We ran r2SCAN+rVV10 on the reaction C2H5* + H* → C2H6(g) (recombinative desorption) at the two atoms of one dimer (Ga-C2H5 and P-H) on otherwise adsorbate-free GaP(001)-2×4 with cation–anion mixed dimers (periodic cell with a 2.36 nm² cross section) (remark: the surface rearranged as it relaxed; charges from the smooth valence density) and found that its Bader charge on the reacting Ga atom in the transition state is 0.54 e, its Bader charge on the reacting P atom in the transition state is -0.73 e, its Bader charge on the reacting H atom in the transition state is 0.08 e and its Bader charge on the reacting C atom in the transition state is -0.29 e. When polar Pca2₁ Hf0.5Zr0.5O2 with cation-site Y and anion-site H fractions of 3.12% and 1.56% respectively (stress-free, one Zr16Hf15YO63H SQS, homogeneous ferroelectric reversal, oxygen shifting across the cation planes via the Pbcm phase) is calculated with DFT (r2SCAN) (remark: not checked against measurements), the ferroelectric switching barrier is 157.5 meV per formula unit, the energy difference between the reversed and initial states at fixed dopant positions is 0.8 meV per formula unit and the ferroelectric polarization Ps along c, half of the total reversal 2P_s is 68.0 μC/cm2.